At the N12 level, Nb2WTiO8(0 1 0) (space group Cmmm) (film 10.3 angstroms in thickness) shows an E_vac − EF of 4.09 eV.
At the DFT-r2SCAN level, the (100) surface of AgAl (space group P4/mmm) (7.1 Å film) shows an E_vac − EF of 3.85 eV.
At the DFT-r2SCAN level, Ru2ZnO6(1 0 1) (space group P42/mnm) (film 8.1 angstroms in thickness) shows an E_vac − EF of 6.47 eV.
At the r2SCAN+SOC level, Sc3SeS2(1 0 0) (space group Immm) (film 3.7 angstroms in thickness) shows an E_vac − EF of 3.04 eV.
According to DFT-PBEsol, TiTa6Nb2(11-20) (space group P-3m1) (film 6.9 angstroms in thickness) has an E_vac − EF of 4.84 eV.
According to DFT-HSE06, the (010) surface of Ru3Pt2Ni (space group Cm) (4.1 Å film) (remark: doubtful) has an E_vac − EF of 4.62 eV.
According to GAM, CaLaYAg(1 1 0) (space group P4mm) (film 10.2 angstroms in thickness) has an E_vac − EF of 2.88 eV.
According to r2SCAN+rVV10, the (001) surface of Y3Pt (space group Pnma) (12.9 Å film) has an E_vac − EF of 3.47 eV.
At the DFT-HSE06 level, Ni7Ge2Si(1 0 0) (space group I4/mmm) (film 7.2 angstroms in thickness) shows an E_vac − EF of 4.56 eV.
According to BEEF-vdW, a neutral selenium vacancy (V_Se) in a sheet of In2S2Se (35 atoms per supercell) has an E_vac − EF of 5.50 eV.
At the DFT-r2SCAN level, HfPtNiZn(1 0 0) (space group I-4m2) (film 7.9 angstroms in thickness) shows an E_vac − EF of 4.37 eV.
At the TASK level, the (001) surface of RuAsSe (space group P21/c) (8.5 Å film) (remark: doubtful) shows an E_vac − EF of 4.67 eV.
According to r2SCAN+rVV10, ScAuSi(11-20) (space group P-6m2) (film 6.3 angstroms in thickness) has an E_vac − EF of 4.47 eV.
At the DFT-r2SCAN level, the (001) surface of PtCu2 (space group I41/amd) (16.7 Å film) shows an E_vac − EF of 5.25 eV.
According to DFT-PBEsol, Pd2In3(11-20) (space group P-3m1) (film 6.8 angstroms in thickness) has an E_vac − EF of 4.43 eV.
At the DFT (LDA) level, Ir2Rh(0001) (space group P-3m1) (film 19.8 angstroms in thickness) shows an E_vac − EF of 5.86 eV.
According to r2SCAN+SOC, the (110) surface of CaPd2Sb (space group Pnma) (7.8 Å film) has an E_vac − EF of 4.16 eV.
At the DFT-PBEsol level, the (110) surface of Hf2Nb2Zn (space group I4/mmm) (7.0 Å film) shows an E_vac − EF of 4.44 eV.
At the rev-vdW-DF2 level, Ca2Pd6As3(10-10) (space group P-62m) (film 18.9 angstroms in thickness) shows an E_vac − EF of 3.71 eV.
According to HSEsol, CaAuZn2(0 1 0) (space group Cmcm) (film 9.9 angstroms in thickness) has an E_vac − EF of 2.86 eV.
At the DFT-HSE06 level, Nb2W2Mo3(0 0 1) (space group C2/m) (film 14.1 angstroms in thickness) shows an E_vac − EF of 3.81 eV.
At the HSE12 level, a sheet of TaSn2SSe5 (space group Cm) (layer count 2) (remark: doubtful) shows an E_vac − EF of 5.32 eV.
According to DFT-r2SCAN, Sc6NiZn5(0 1 0) (space group Cmmm) (film 13.9 angstroms in thickness) has an E_vac − EF of 3.84 eV.
According to DFT-r2SCAN, the (11-20) surface of SrPd2Al (space group R-3m) (8.7 Å film) has an E_vac − EF of 3.56 eV.
At the DFT-PBEsol level, Zr4GaSnC2(11-20) (space group P-6m2) (film 8.3 angstroms in thickness) shows an E_vac − EF of 3.25 eV.
At the DFT-HSE06 level, a (100) film of IrSn4 (about 13 Å thick, with Pb for the outermost Sn) shows an E_vac − EF of 3.88 eV.
According to vdW-DF2, the (010) surface of Hf2TiN (space group Immm) (4.1 Å film) has an E_vac − EF of 3.03 eV.
According to SOGGA, YCoGa(10-10) (space group P-62m) (film 11.9 angstroms in thickness) has an E_vac − EF of 3.04 eV.
At the DFT-PBEsol level, the (101) surface of Sr2Cu (space group I4/mcm) (10.3 Å film) (remark: doubtful: the cells may differ in a second way, such as a distortion that only some of them made, so their differences needn't come from the stated change) shows an E_vac − EF of 2.59 eV.
At the DFT-HSE06 level, CoNiCu2(11-20) (space group R3m) (film 5.0 angstroms in thickness) (remark: doubtful) shows an E_vac − EF of 4.17 eV.
According to MS-PBEl, SrPd2Sb(1 0 0) (space group Pnma) (film 11.6 angstroms in thickness) has an E_vac − EF of 4.01 eV.
According to DFT-r2SCAN, Ca2Pt2In(1 0 0) (space group C2/c) (film 4.8 angstroms in thickness) has an E_vac − EF of 3.01 eV.